Simulation summary

Calculations on a neutral O vacancy (next to 1 O, 1 Pb and 2 Ru) in Ru₃PbO₈ in Cmmm, No. 65 (24-atom supercell) with optB88-vdW yield a density of states within about 0.4 eV of the Fermi energy of 0.676 states/eV per atom.
With r²SCAN, we obtain for ordered Ge₀.₁₂₅Sn₀.₈₇₅ in P-43m, No. 215 a density of states within about 0.4 eV of the Fermi energy of 0.073 states/eV per atom.
With GGA-PBE, we obtain for Mo-site Bi (site 2 of 2) in Mo₃TiN₄ in P-6m2, No. 187 (1/12 substitution) a density of states within about 0.4 eV of the Fermi energy of 0.427 states/eV per atom.
Calculations on Se-site I (site 1 of 3) in PtHfSe₃Te in Pm, No. 6 (8.33% I-doped) with rev-vdW-DF2 yield a density of states within about 0.4 eV of the Fermi energy of 0.339 states/eV per atom.
Calculations on Nb-site Ti in MoNbS₄ in P-6m2, No. 187 (1/4 substitution) with PW91 yield a density of states within about 0.4 eV of the Fermi energy of 0.357 states/eV per atom, a net spin magnetisation per cell of 0.002 μ_B and a largest on-site spin moment of 0.001 μ_B.
Calculations on ordered Ba₀.₅Ca₀.₅Si₂ in P2/m, No. 10 with vdW-DF yield a density of states within about 0.4 eV of the Fermi energy of 0.207 states/eV per atom.
Calculations on BaSi₂ in I4₁/amd, No. 141 with GGA-PBEsol yield a density of states within about 0.4 eV of the Fermi energy of 0.318 states/eV per atom.
With LDA, we obtain for Zr₂CN in P4/mmm, No. 123 a density of states within about 0.4 eV of the Fermi energy of 0.256 states/eV per atom.
Calculations on P substituting for Si (site 5 of 5) in Si5C3Ge2 in Cm (1 in 15) with rev-vdW-DF2 yield a density of states within about 0.4 eV of the Fermi energy of 0.141 states/eV per atom.
Calculations on Ge-site Sb in ordered Ge₀.₁₂₅Si₀.₈₇₅ in R3, No. 146 (1/4 substitution) with GGA-PBEsol (remark: doubtful) yield a density of states within about 0.4 eV of the Fermi energy of 0.193 states/eV per atom.
Calculations on AlHf₂ in I4/mcm, No. 140 with TPSS yield a density of states within about 0.4 eV of the Fermi energy of 0.958 states/eV per atom.
Calculations on ordered AlP₀.₅As₀.₅ in P-3m1, No. 164 with LDA yield a density of states within about 0.4 eV of the Fermi energy of 0.204 states/eV per atom.